Pb3Cd2Te5 (C2/m) was studied in PBEsol, where its min. internuclear distance equals 3.002 angstrom.